DFT results

Task: estimate the r2SCAN ΔSCF result for a Zn atom (with a share of the trapped electrons; neighbours O at 1.97, 2.04 and 2.12 Å; nearest metal Ga at 2.55 Å; 1.8 Å from the defect) at an O vacancy (charge 0; the missing O was bonded to 2 Ga and 2 Zn; nearest metals Ga at 1.5 Å, Zn at 1.8 Å, Zn at 1.9 Å, Ga at 2.4 Å and Zn at 3.5 Å) in amorphous InGaZnO4 generated with a cooling rate of 3 K/ps (remark: not checked against measurements; a learned potential made the glass).
Answer: XPS chemical shift ΔE_b of the Zn 2p level relative to its mean in the defect-free film 0.25 eV

Q: What does r2SCAN+rVV10 give for the reaction [C6H5N]H* + Hf(OtBu)4 → [C6H5N]Hf(OtBu)3* + tBuOH (Hf(OtBu)4 = tetrakis(tert-butoxo)hafnium) at a full inhibitor layer of aniline (bound by aniline → C6H6N* + ½ H2; 1.9 per nm²) on clean Ru(0001) surface (surface cell area 1.57 nm²)?
A: The atoms-in-molecules (AIM) charge of the reacting N atom at the transition state is -1.34 e, the atoms-in-molecules (AIM) charge of the reacting H atom at the transition state is 0.56 e, the atoms-in-molecules (AIM) charge of the reacting Hf atom at the transition state is 2.64 e and the atoms-in-molecules (AIM) charge of the reacting O atom at the transition state is -1.23 e.